DFT results

formula	case	method	remark	result
substitutional Si on the C site near the SiO₂/4H-SiC(11̄00) interface	interface 2, 5.6 Å deep in SiC (4H polytype), site with Si coordination number 4	HSE06	one site in one model	spin-only total magnetic moment of the supercell, charge state 0 0.00 μB; length of the shortest bond formed by the Si atom, with Si, in the 0 charge state 2.144 Å; atomic charge of Si in the intrinsic atomic orbital basis, charge state 0 -0.26 e
O vacancy near the o-HfO₂(100)/a-Al₂O₃ interface	at a depth of 5.8 Å inside the orthorhombic HfO₂, measured from interface 2, with 3 Hf nearest neighbours	HSE06	one site in one model	spin-only total magnetic moment of the supercell, charge state +1 1 μB; minimum hafnium–hafnium separation across the vacancy in the +1 charge state 3.61 Å; maximum on-site spin moment from Hirshfeld partitioning, on Hf, charge state +1 0.28 μB
•Al≡N3 dangling bond with an added Cl, near the interface of Si₃N₄ on polar-face Al₀.₂₅Ga₀.₇₅N	in Al₀.₂₅Ga₀.₇₅N, 0.7 Å from the metal-polar Al₀.₂₅Ga₀.₇₅N(0001)/Si₃N₄ interface (no. 1)	HSE06	one site in one model	spin-only total magnetic moment of the supercell, charge state 0 0.00 μB; shortest interatomic distance from the Cl atom to a bonded neighbour, Al, charge state 0 2.128 Å; atomic charge of Cl in the intrinsic atomic orbital basis, charge state 0 -0.25 e
V_O with added N near the a-ZrO₂/a-SiO₂ interface	0.3 Å into the a-ZrO₂ from interface 1	HSE06	one site in one model	spin-only total magnetic moment of the supercell, charge state -1 0.00 μB; shortest interatomic distance from the N atom to a bonded neighbour, Si, charge state -1 1.671 Å; atomic charge of N in the intrinsic atomic orbital basis, charge state -1 -1.06 e
B_Si–H complex near the interface of HfO₂/SiO₂ on Si₀.₇₅Ge₀.₂₅(001) strained to Si	depth 7.3 Å in Si₀.₇₅Ge₀.₂₅ from interface 1, upper Si₀.₇₅Ge₀.₂₅(001)/SiO₂ interface	HSE06	one site in one model; the passivant doesn't stay bonded at the defect	spin-only total magnetic moment of the supercell, charge state -2 0.00 μB
N_O-H complex near the a-SiO₂/a-InGaZnO₄ interface	3.0 Å into the a-InGaZnO₄ from interface 1	HSE06	one site in one model; the passivant doesn't stay bonded at the defect; its depth differs with its charge	spin-only total magnetic moment of the supercell, charge state +3 1 μB; maximum on-site spin moment from Hirshfeld partitioning, on N, charge state +3 0.63 μB
a Ga vacancy near the interface of Al2O3 on As-terminated In0.5Ga0.5As(001)	8.3 Å into the In0.5Ga0.5As from interface 1, the upper As-terminated (001) face of In0.5Ga0.5As against Al2O3, at a site bonded to 4 As	HSE06	one site in one model; a broken-symmetry spin state	spin-only total magnetic moment of the supercell, charge state -1 0.00 μB; minimum arsenic–arsenic separation across the vacancy in the -1 charge state 3.46 Å; maximum on-site spin moment from Hirshfeld partitioning, on As, charge state -1 0.50 μB
O vacancy with 2 N in place of 2 O beside it near the interface of Al2O3 on Al0.25Ga0.75N(0001)	0.8 Å into amorphous Al₂O₃ from interface 1 (Ga face, (0001), of Al₀.₂₅Ga₀.₇₅N)	HSE06	one site in one model	spin-only total magnetic moment of the supercell, charge state -2 0.00 μB
hydrogen interstitial close to the amorphous Y₂O₃/amorphous SiO₂ interface	on the amorphous Y₂O₃ side of interface 2 at 5.6 Å, 1 O + 1 Y neighbours in the +1 state and 4 Y in the -2 state	HSE06	one site in one model; its depth differs with its charge	spin-only total magnetic moment of the supercell, charge state -2 1 μB; shortest interatomic distance from the H atom to a bonded neighbour, Y, charge state -2 2.108 Å; atomic charge of H in the intrinsic atomic orbital basis, charge state -2 -0.26 e; maximum on-site spin moment from Hirshfeld partitioning, on Y, charge state -2 0.27 μB
an O vacancy with added 2 H near the interface of amorphous Al2O3 on ZnO(11-20)	0.5 Å into the ZnO from interface 1	HSE06	one site in one model	spin-only total magnetic moment of the supercell, charge state +1 1 μB; maximum on-site spin moment from Hirshfeld partitioning, on H, charge state +1 0.21 μB
Sn on In's site near the interface of amorphous Al2O3 on amorphous In3GaZn2O8	0.0 Å into the amorphous Al2O3 from interface 1, at a site bonded to 5 O	HSE06	one site in one model	spin-only total magnetic moment of the supercell, charge state +1 0.00 μB; shortest interatomic distance from the Sn atom to a bonded neighbour, O, charge state +1 1.970 Å; atomic charge of Sn in the intrinsic atomic orbital basis, charge state +1 1.76 e
V_O with added N near the a-Hf₀.₅Zr₀.₅O₂/a-SiO₂ interface	1.2 Å into the a-Hf₀.₅Zr₀.₅O₂ from interface 1	HSE06	one site in one model; the passivant doesn't stay bonded at the defect	spin-only total magnetic moment of the supercell, charge state +5 0.00 μB; shortest interatomic distance from the N atom to a bonded neighbour, O, charge state +5 1.198 Å; atomic charge of N in the intrinsic atomic orbital basis, charge state +5 0.36 e
oxygen interstitial close to the amorphous Al₂O₃/amorphous InGa₃Zn₂O₈ interface	on the amorphous InGa₃Zn₂O₈ side of interface 1 at 4.4 Å, 1 In + 2 O neighbours in the +2 state and 1 Ga + 1 In + 1 Zn in the -2 state	HSE06	one site in one model; the defect moves or rebonds away from this site; its depth differs with its charge	spin-only total magnetic moment of the supercell, charge state -1 1 μB; shortest interatomic distance from the O atom to a bonded neighbour, Ga, charge state -1 2.001 Å; atomic charge of O in the intrinsic atomic orbital basis, charge state -1 -0.59 e; maximum on-site spin moment from Hirshfeld partitioning, on O, charge state -1 0.77 μB
near-interfacial N_i defect in a SiO₂/Si₃N₄ stack	on the a-SiO₂ side, 1.7 Å from interface 1, bonds to Si: 3 at charge +1, 2 at charge -3	HSE06	one site in one model; the defect moves or rebonds away from this site; its depth differs with its charge	spin-only total magnetic moment of the supercell, charge state -3 0.00 μB; shortest interatomic distance from the N atom to a bonded neighbour, Si, charge state -3 1.615 Å; atomic charge of N in the intrinsic atomic orbital basis, charge state -3 -1.23 e
S at the O site near the interface of a-HfO₂ on ML MoS₂	1.4 Å deep in the a-HfO₂ layer measured from interface 2, bonded to 4 Hf	HSE06+D3(BJ)	one site in one model	spin-only total magnetic moment of the supercell, charge state 0 0.00 μB; shortest interatomic distance from the S atom to a bonded neighbour, Hf, charge state 0 2.463 Å; atomic charge of S in the intrinsic atomic orbital basis, charge state 0 -0.51 e
H interstitial near the SiO₂/Si(001) interface (model 2)	1.2 Å into the Si from interface 1, bonded to 2 Si at charge +1, bonded to 1 O at charge -1	HSE06	one site in one model	spin-only total magnetic moment of the supercell, charge state 0 1 μB; shortest interatomic distance from the H atom to a bonded neighbour, Si, charge state 0 1.488 Å; atomic charge of H in the intrinsic atomic orbital basis, charge state 0 -0.11 e; maximum on-site spin moment from Hirshfeld partitioning, on Si, charge state 0 0.47 μB
an O vacancy near the interface of Si2N2O on Si(001)	1.9 Å into the amorphous Si2N2O from interface 1, at a site bonded to 2 Si	HSE06	one site in one model	spin-only total magnetic moment of the supercell, charge state +2 0.00 μB; minimum silicon–silicon separation across the vacancy in the +2 charge state 3.64 Å
V_O with added S near the a-La₂O₃/a-SiO₂ interface	1.8 Å into the a-La₂O₃ from interface 1	HSE06	one site in one model; the defect moves or rebonds away from this site; its depth differs with its charge	spin-only total magnetic moment of the supercell, charge state +3 1 μB; shortest interatomic distance from the S atom to a bonded neighbour, O, charge state +3 1.580 Å; atomic charge of S in the intrinsic atomic orbital basis, charge state +3 0.39 e; maximum on-site spin moment from Hirshfeld partitioning, on S, charge state +3 0.59 μB
N vacancy with added H near the Al₂O₃/GaN(0001) interface	N-face GaN(0001̄)/Al₂O₃, interface no. 2, 6.2 Å on the GaN side	HSE06	one site in one model	spin-only total magnetic moment of the supercell, charge state 0 0.00 μB; shortest interatomic distance from the H atom to a bonded neighbour, Ga, charge state 0 1.659 Å; atomic charge of H in the intrinsic atomic orbital basis, charge state 0 -0.18 e
missing nitrogen atom with 2 added fluorine atoms near the GaN(11̄00)/SiO₂ interface	0.5 Å from interface 1 on the GaN side	HSE06	one site in one model	spin-only total magnetic moment of the supercell, charge state 0 1 μB; maximum on-site spin moment from Hirshfeld partitioning, on Ga, charge state 0 0.35 μB
O vacancy with added H and F near the interface of monoclinic HfO2(001) on amorphous SiO2	0.2 Å from interface 1 in m-HfO₂	HSE06	one site in one model	spin-only total magnetic moment of the supercell, charge state +2 0.00 μB
missing O atom near the interface of a HfO₂ film on GaN(0001)	amorphous HfO₂ on GaN(0001̄) (N face), interface no. 2, 3.5 Å from the interface into the HfO₂, site with 4 Hf nearest neighbours	HSE06	one site in one model	spin-only total magnetic moment of the supercell, charge state +1 1 μB; minimum hafnium–hafnium separation across the vacancy in the +1 charge state 3.15 Å; maximum on-site spin moment from Hirshfeld partitioning, on Hf, charge state +1 0.27 μB
single He atom on a freestanding 1H-WSe₂ monolayer with one Se vacancy in the top surface	physisorbed above the sheet, at its energy minimum	r2SCAN+rVV10	-	total magnetization 0.00 μB
oxygen interstitial close to the amorphous HfO₂/amorphous InGaZn₄O₇ interface	depth 0.3 Å in amorphous HfO₂ measured from interface 2, 1 O bonds in the +2 charge state, 1 Hf + 1 In + 1 Zn bonds in the -2 charge state	HSE06	one site in one model; its depth differs with its charge	spin-only total magnetic moment of the supercell, charge state +2 2 μB; length of the shortest bond formed by the O atom, with O, in the +2 charge state 1.194 Å; atomic charge of O in the intrinsic atomic orbital basis, charge state +2 0.03 e; maximum on-site spin moment from Hirshfeld partitioning, on O, charge state +2 0.95 μB
single P atom on free-standing 1L h-BN with a four-atom vacancy of one N plus its three first neighbours	placed at its deepest site	rev-vdW-DF2 on r2SCAN+rVV10 geometries	bonds of the sheet break open	total magnetization 1 μB
interstitial H near the interface of Si3N4 on Si(111)	2.4 Å into the Si from interface 2, bonded to 1 Si at charge +1, bonded to 1 Si at charge -1	HSE06	one site in one model	spin-only total magnetic moment of the supercell, charge state -1 0.00 μB; shortest interatomic distance from the H atom to a bonded neighbour, Si, charge state -1 1.648 Å; atomic charge of H in the intrinsic atomic orbital basis, charge state -1 -0.23 e
three-coordinate N bonded to three Ge atoms in place of a dangling-bond Ge near the GeO₂/Ge(001) boundary	Ge side of interface 2, d = 1.4 Å	HSE06	one site in one model	spin-only total magnetic moment of the supercell, charge state 0 0.00 μB; shortest interatomic distance from the N atom to a bonded neighbour, Ge, charge state 0 1.954 Å; atomic charge of N in the intrinsic atomic orbital basis, charge state 0 -0.81 e
an adatom of Cr on free-standing monolayer phosphorene	-	HSE06	the same atoms are lower as another defect; such sites, shapes and spins missed their lab check	N_↑ − N_↓ (q = +1) 5 μB; d_min(Cr–P) in charge state +1 2.46 Å; Cr atom height h relative to the outer atomic plane of the sheet at charge +1 1.42 Å; Bader charge of the Cr atom in charge state +1 0.81 e; d_min(Cr–P) in charge state 0 2.48 Å; Cr atom height h relative to the outer atomic plane of the sheet at charge 0 1.53 Å
P on Si's site with added H near the interface of HfO2/SiO2 on Si(001)	d = 2.1 Å into Si, interface 1: upper Si(001)/SiO₂	HSE06	one site in one model	spin-only total magnetic moment of the supercell, charge state 0 0.00 μB
an O vacancy near the interface of amorphous Al2O3 on β-Ga2O3(-201)	3.3 Å into the β-Ga2O3 from interface 1, at a site bonded to 3 Ga	HSE06	one site in one model	spin-only total magnetic moment of the supercell, charge state 0 0.00 μB; minimum gallium–gallium separation across the vacancy in the 0 charge state 2.64 Å
F on N's site with added H near the interface of Si3N4 on the polar faces of GaN	Ga-face GaN(0001)/Si₃N₄, interface no. 1, 1.2 Å on the GaN side	HSE06	one site in one model; its depth differs with its charge	spin-only total magnetic moment of the supercell, charge state +2 1 μB; maximum on-site spin moment from Hirshfeld partitioning, on Ga, charge state +2 0.39 μB
oxygen interstitial close to the amorphous HfO₂/amorphous InGa₃Zn₂O₈ interface	host a-HfO₂, depth from interface 1: 0.7 Å, bonded neighbors: 2 O at q = +2, 2 Hf and 2 Zn at q = -2	HSE06	one site in one model	spin-only total magnetic moment of the supercell, charge state +1 1 μB; length of the shortest bond formed by the O atom, with O, in the +1 charge state 1.309 Å; atomic charge of O in the intrinsic atomic orbital basis, charge state +1 -0.22 e; maximum on-site spin moment from Hirshfeld partitioning, on O, charge state +1 0.62 μB